Q: What does r2SCAN+U give for Rb3ThU2O9 (space group P3m1)?
A: The electron DOS mass mde is 26 m_0, the conduction band effective density of states Nc at 300 K is 3.4e+21 cm^-3, the energy of the next same-spin conduction band above the lowest conduction band is 0.45 eV, the energy of the opposite-spin conduction band minimum above the CBM is 0.03 eV, the mdh* is 23 m_0 and the effective density of states for holes at T = 300 K is 2.8e+21 cm^-3.

Task: estimate the r2SCAN+rVV10 result for TlAgYCl5 (space group C2/c, No. 15).
Answer: calculated direct gap Eg,dir with spin-orbit coupling included 3.74 eV

Task: estimate the r2SCAN result for BaNi3Si2 (space group C2/m).
Answer: E_f -0.44 eV/atom

Q: What does r2SCAN give for NbNiRuZn (space group I-4m2, No. 119)?
A: The average atomic basin volume of niobium from Bader analysis is 12.9 Å^3, the average atomic basin volume of nickel from Bader analysis is 12.9 Å^3, the average atomic basin volume of ruthenium from Bader analysis is 17.5 Å^3 and the average atomic basin volume of zinc from Bader analysis is 11.8 Å^3.